DFT results

wurtzite ZnO (space group P63mc), vacancy of Zn, charge -1, spin 1/2, about Cs symmetry, nucleus: O with 3 Zn at 2.00 to 2.01 Å, with the most spin by r2SCAN on HSE06 geometries (remark: in a test radical the isotropic part was over 25% off the all-electron value) → isotropic part of the ¹⁷O hyperfine tensor -63.9 MHz, ¹⁷O anisotropic hfi parameter (A∥ − a)/2 -76.9 MHz
α-quartz SiO2 (space group P3221), B on Si's site next to C on Si's site, charge 0, spin 1/2, about C1 symmetry, nucleus: O with 2 Si at 1.60 to 1.62 Å, 2.55 Å from the atom with the most spin by DD-PBE0 on HSE06 geometries → isotropic part of the ¹⁷O hyperfine tensor -16.2 MHz, ¹⁷O anisotropic hfi parameter (A∥ − a)/2 -3.76 MHz, quadrupolar coupling constant χ of oxygen-17 -5.37 MHz, atomic spin population (Voronoi partitioning) 0.018 electrons
Mg1 O1 (space group Fm3̄m, No. 225), P_O, charge +2, spin 1/2, about C2 symmetry, nucleus: O with 6 Mg at 2.09 to 2.18 Å, 2.84 Å from the atom with the most spin, mean of 2 alike by DD-PBE0 on HSE06 geometries (remark: this charge is never the stable one) → isotropic part of the ¹⁷O hyperfine tensor -11.3 MHz, ¹⁷O anisotropic hfi parameter (A∥ − a)/2 -5.85 MHz, quadrupolar coupling constant χ of oxygen-17 -1.02 MHz, atomic spin population (Voronoi partitioning) 0.034 electrons
monoclinic HfO₂, (La_Hf–Vac_O) defect complex, charge -2, spin 1/2, on the O site with 3 Hf at a mean 2.08 Å, about C1 symmetry, nucleus: O with 3 Hf at 2.05 to 2.10 Å, 3.7 Å from the atom with the most spin by HSE06 → isotropic part of the ¹⁷O hyperfine tensor -20.8 MHz, ¹⁷O anisotropic hfi parameter (A∥ − a)/2 -3.91 MHz, quadrupolar coupling constant χ of oxygen-17 1.06 MHz, asymmetry parameter of the electric-field-gradient (EFG) tensor 0.33, atomic spin population (Voronoi partitioning) 0.057 electrons, net s-electron spin within the atom's projector augmented-wave sphere 0.002 electrons
baddeleyite (ZrO₂), Vac_O, charge -1, spin 1/2, on the O site with 4 Zr at a mean 2.21 Å, about C1 symmetry, nucleus: O with 3 Zr at 2.05 to 2.14 Å, 5.2 Å from the atom with the most spin by DD-PBE0 on HSE06 geometries → isotropic part of the ¹⁷O hyperfine tensor -5.95 MHz, ¹⁷O anisotropic hfi parameter (A∥ − a)/2 -0.60 MHz, quadrupolar coupling constant χ of oxygen-17 -0.75 MHz, atomic spin population (Voronoi partitioning) 0.005 electrons
zircon-type HfSiO₄, Vac_Hf, charge -3, spin 1/2, about Cs symmetry, nucleus: O with 1 Si at 1.69 Å and 1 Hf at 2.35 Å, with the most spin by HSE06 (remark: this charge is never the stable one) → isotropic part of the ¹⁷O hyperfine tensor -39.0 MHz, ¹⁷O anisotropic hfi parameter (A∥ − a)/2 -130 MHz, quadrupolar coupling constant χ of oxygen-17 -14.7 MHz, asymmetry parameter of the electric-field-gradient (EFG) tensor 0.35, atomic spin population (Voronoi partitioning) 0.884 electrons, net s-electron spin within the atom's projector augmented-wave sphere 0.011 electrons
ordered Hf₀.₅Zr₀.₅O₂ (space group Pc, No. 7), Cu_Hf, polar orthorhombic phase, Hf and Zr in alternate (001) planes, charge 0, spin 3/2, about C1 symmetry, nucleus: O with 1 Cu at 2.01 Å, 1 Hf at 2.04 Å and 1 Zr at 2.16 Å, 2.01 Å from the atom with the most spin by PBEsol on HSE06 geometries (remark: a lower, rearranged state exists) → isotropic part of the ¹⁷O hyperfine tensor -18.5 MHz, ¹⁷O anisotropic hfi parameter (A∥ − a)/2 -8.32 MHz, quadrupolar coupling constant χ of oxygen-17 -3.73 MHz, atomic spin population (Voronoi partitioning) 0.254 electrons
tetragonal rutile SnO₂, Mg_Sn, charge 0, spin 1, about C2v symmetry, nucleus: O with 2 Sn at 2.15 to 2.18 Å and 1 Mg at 2.22 Å, with the most spin, mean of 2 alike by r2SCAN on HSE06 geometries (remark: in a test radical the isotropic part was over 25% off the all-electron value) → isotropic part of the ¹⁷O hyperfine tensor -47.4 MHz, ¹⁷O anisotropic hfi parameter (A∥ − a)/2 -59.1 MHz
beta-Ga2O3 (space group C2/m), N on O's site, charge 0, spin 1/2, on the O site with 3 Ga at a mean 1.87 Å, about Cs symmetry, nucleus: O with 3 Ga at 1.84 to 1.95 Å, 2.95 Å from the atom with the most spin by PBEsol on HSE06 geometries → isotropic part of the ¹⁷O hyperfine tensor -2.84 MHz, ¹⁷O anisotropic hfi parameter (A∥ − a)/2 -6.26 MHz, quadrupolar coupling constant χ of oxygen-17 5.98 MHz, atomic spin population (Voronoi partitioning) 0.037 electrons
sinoite (Si₂N₂O), (B_Si–Vac_O) defect complex, charge 0, spin 1/2, about C1 symmetry, nucleus: O with 2 Si at 1.62 Å, 3.78 Å from the atom with the most spin by HSE06 → isotropic part of the ¹⁷O hyperfine tensor -5.24 MHz, ¹⁷O anisotropic hfi parameter (A∥ − a)/2 -0.46 MHz, quadrupolar coupling constant χ of oxygen-17 -5.34 MHz, asymmetry parameter of the electric-field-gradient (EFG) tensor 0.08, atomic spin population (Voronoi partitioning) 0.003 electrons, net s-electron spin within the atom's projector augmented-wave sphere 0.001 electrons
alpha-Al₂O₃, (Ge_Al–Vac_O) defect complex, charge 0, spin 1/2, about C1 symmetry, nucleus: O with 4 Al at 1.85 to 1.97 Å, 3.91 Å from the atom with the most spin by HSE06 → isotropic part of the ¹⁷O hyperfine tensor -51.6 MHz, ¹⁷O anisotropic hfi parameter (A∥ − a)/2 -5.26 MHz, quadrupolar coupling constant χ of oxygen-17 2.61 MHz, asymmetry parameter of the electric-field-gradient (EFG) tensor 0.58, atomic spin population (Voronoi partitioning) 0.039 electrons, net s-electron spin within the atom's projector augmented-wave sphere 0.006 electrons
Ga1 In1 O4 Zn1 (space group P2/m, No. 10), (Li_Zn–N_O) defect complex, Ga and Zn ordered in rows, charge +3, spin 1/2, on the O site with 2 Ga and 2 Zn at a mean 1.99 Å, about C1 symmetry, nucleus: O with 1 N at 1.32 Å and 2 In at 2.22 to 2.46 Å, 1.32 Å from the atom with the most spin by r2SCAN on HSE06 geometries (remark: in a test radical the isotropic part was over 25% off the all-electron value) → isotropic part of the ¹⁷O hyperfine tensor -32.5 MHz, ¹⁷O anisotropic hfi parameter (A∥ − a)/2 -34.5 MHz
anatase TiO₂ (space group I4₁/amd, No. 141), N_O, charge 0, spin 1/2, about C2v symmetry, nucleus: O with 3 Ti at 1.92 to 1.99 Å, 3.12 Å from the atom with the most spin, mean of 2 alike by DD-PBE0 on HSE06 geometries (remark: this charge is never the stable one) → isotropic part of the ¹⁷O hyperfine tensor -0.92 MHz, ¹⁷O anisotropic hfi parameter (A∥ − a)/2 -1.60 MHz, atomic spin population (Voronoi partitioning) 0.010 electrons
zinc-blende GaAs (space group F-43m), O on As's site, charge 0, spin 1/2, about C3v symmetry, nucleus: O with 3 Ga at 2.01 Å, part of the defect, 3.03 Å from the atom with the most spin by DD-PBE0 on HSE06 geometries (remark: this charge is never the stable one) → isotropic part of the ¹⁷O hyperfine tensor -146 MHz, ¹⁷O anisotropic hfi parameter (A∥ − a)/2 -5.49 MHz, quadrupolar coupling constant χ of oxygen-17 6.68 MHz, atomic spin population (Voronoi partitioning) 0.084 electrons
α-quartz GeO2 (space group P3121), vacancy of O, charge +1, spin 1/2, about C1 symmetry, nucleus: O with 2 Ge at 1.74 to 1.77 Å, 1.77 Å from the atom with the most spin, the higher in isotropic coupling's size of 2 such by r2SCAN on HSE06 geometries (remark: this charge is never the stable one; in a test radical the isotropic part was over 25% off the all-electron value) → isotropic part of the ¹⁷O hyperfine tensor -110 MHz, ¹⁷O anisotropic hfi parameter (A∥ − a)/2 -12.6 MHz
bixbyite In₂O₃, (Hᵢ–Oᵢ) defect complex, charge 0, spin 1/2, about C1 symmetry, nucleus: O with 4 In at 2.12 to 2.26 Å and 1 O at 2.42 Å, 2.42 Å from the atom with the most spin by HSE06 (remark: this charge is never the stable one) → isotropic part of the ¹⁷O hyperfine tensor -30.0 MHz, ¹⁷O anisotropic hfi parameter (A∥ − a)/2 -18.9 MHz, quadrupolar coupling constant χ of oxygen-17 -1.12 MHz, asymmetry parameter of the electric-field-gradient (EFG) tensor 0.76, atomic spin population (Voronoi partitioning) 0.106 electrons, net s-electron spin within the atom's projector augmented-wave sphere 0.004 electrons